The etch step (*O)SiF3 + CF4(g) → *OCF3 + SiF4(g) (CF4 breaking the last Si-O back bond; once the site has reacted with 2 HF) on amorphous SiO2 with 4.1 OH per nm² (at the Si that starts bonded to F at 1.56, F at 1.57, F at 1.57 and O at 1.60 Å, whose 1.60 Å bond breaks, 1.45 nm² cell) was studied in RPBE//r2SCAN+rVV10 (remark: not checked against measurements; one patch of a glass that a learned potential made; one site of one small amorphous model; the surface is metastable, as it has a lower form), where its adsorption energy E_ads before reaction (negative = exothermic) equals 0.26 eV, its E(separated products) − E(separated reactants) equals -0.06 eV, its ΔE_rxn (separated reactants → separated products, best site found) equals -0.14 eV and its reaction energy ΔEr (free reactants to adsorbed products, desorption excluded) equals 0.26 eV.